Calculated properties

ordered In0.5Sc0.5BN2 [P3m1]; DFT (r2SCAN); lowest zone-center optical phonon frequency (negative if imaginary) -55.44 cm^-1; orientationally averaged electronic relative permittivity εr,∞ 6.649; long-wavelength index of refraction (isotropic average) 2.579
Ca2MgCo2 [Immm]; PET-OMat-S (machine-learned potential); lowest zone-center optical phonon frequency (negative if imaginary) 111.0 cm^-1
TlGaO2 [Ima2]; MACE-MPA-0 (machine-learned potential); lowest zone-center optical phonon frequency (negative if imaginary) 45.99 cm^-1
Nb4CuTe8 [F-43m]; DFT (PBEsol); lowest zone-center optical phonon frequency (negative if imaginary) 63.66 cm^-1
Ba2OsAs2 [I4/mmm]; MACE-MPA-0 (machine-learned potential); lowest zone-center optical phonon frequency (negative if imaginary) 21.48 cm^-1
Li2CP2 [I4/mmm]; MACE-MPA-0 (machine-learned potential) (remark: doubtful: it relaxed to a cell whose proportions differ from the given one's by over 8%); lowest zone-center optical phonon frequency (negative if imaginary) 97.84 cm^-1
Sc3In5 [Cmmm]; MACE-MPA-0 (machine-learned potential); lowest zone-center optical phonon frequency (negative if imaginary) 44.37 cm^-1
TiCoNi2Ge2 [P4mm]; hybrid DFT (HSE06); lowest zone-center optical phonon frequency (negative if imaginary) 100.3 cm^-1
C16H12N8O2 [P-1]; rVV10; lowest zone-center optical phonon frequency (negative if imaginary) 56.65 cm^-1
Ca2CoPO6 [Fm-3m]; DFT (r2SCAN) (remark: doubtful: the run may have ended in a false, metastable or unconverged electronic or spin state); lowest zone-center optical phonon frequency (negative if imaginary) -786.1 cm^-1
Ag2TlO4 [I4_1/a]; MACE-MPA-0 (machine-learned potential); lowest zone-center optical phonon frequency (negative if imaginary) 49.46 cm^-1
Ru10CuPd [P-6m2]; MACE-MPA-0 (machine-learned potential); lowest zone-center optical phonon frequency (negative if imaginary) 34.83 cm^-1
ZnHgSSe [P3m1], on the lattice of CdHgSSe; PET-OMat-S (machine-learned potential); lowest zone-center optical phonon frequency (negative if imaginary) 36.57 cm^-1
C10H2Cl2O2S2 [P2_1/c], 8 GPa; r²SCAN+D3(BJ); lowest zone-center optical phonon frequency (negative if imaginary) 10.68 cm^-1
ordered ZnSe0.125Te0.875 [Pmm2]; MACE-MPA-0 (machine-learned potential); lowest zone-center optical phonon frequency (negative if imaginary) 40.83 cm^-1
Mg4PdZn2 [R-3m]; PET-OMat-S (machine-learned potential); lowest zone-center optical phonon frequency (negative if imaginary) 75.22 cm^-1
CoFe6Ni7 [P4/mmm]; PET-OMat-S (machine-learned potential); lowest zone-center optical phonon frequency (negative if imaginary) 49.38 cm^-1
Ti2Ni4ZnAl [P-3m1]; DFT (PBEsol); lowest zone-center optical phonon frequency (negative if imaginary) 95.82 cm^-1
Fe3CoNi8 [C2/m]; MACE-MPA-0 (machine-learned potential); lowest zone-center optical phonon frequency (negative if imaginary) 128.1 cm^-1
ScBi2FeO6 [R-3]; MACE-MPA-0 (machine-learned potential); lowest zone-center optical phonon frequency (negative if imaginary) 97.94 cm^-1
SnCd2HgS4 [I-42m]; DFT (PBEsol); lowest zone-center optical phonon frequency (negative if imaginary) 38.82 cm^-1
PtCu3 [Pm-3m]; PET-OMat-S (machine-learned potential); lowest zone-center optical phonon frequency (negative if imaginary) 139.1 cm^-1
C3H20N4O10 [Fmm2], 2 GPa; r²SCAN+D3(BJ); lowest zone-center optical phonon frequency (negative if imaginary) 69.39 cm^-1
Co4AuGa5 [P4/mmm]; SevenNet-l3i5 (machine-learned potential); lowest zone-center optical phonon frequency (negative if imaginary) -30.18 cm^-1
CaBiSe2F [P4/nmm]; DFT (PBEsol); lowest zone-center optical phonon frequency (negative if imaginary) 26.77 cm^-1; absorption edge at α = 10 μm⁻¹ 0.988 eV; reflectance R at λ = 589 nm 46.48 %; n(589 nm) 2.789; extinction coefficient at 589 nm 2.547; n(193 nm) 1.317
Ta7Mo [C2/m]; PET-OMat-S (machine-learned potential); lowest zone-center optical phonon frequency (negative if imaginary) 90.72 cm^-1
ZrNi4Au4 [I4/mmm]; PET-OMat-S (machine-learned potential); lowest zone-center optical phonon frequency (negative if imaginary) 21.16 cm^-1
CdGa4S7 [C2/c]; MACE-MPA-0 (machine-learned potential); lowest zone-center optical phonon frequency (negative if imaginary) -25.51 cm^-1
C5H5NO3 [Pnma]; SevenNet-0+D3(BJ) (machine-learned potential); lowest zone-center optical phonon frequency (negative if imaginary) -103.0 cm^-1
C4H4O2 [P-1], 4 GPa; rVV10; lowest zone-center optical phonon frequency (negative if imaginary) 99.79 cm^-1
Sn5C4O [R-3m]; MACE-MPA-0 (machine-learned potential); lowest zone-center optical phonon frequency (negative if imaginary) -140.0 cm^-1
AuAgPd6In4 [P3m1]; MACE-MPA-0 (machine-learned potential); lowest zone-center optical phonon frequency (negative if imaginary) 34.25 cm^-1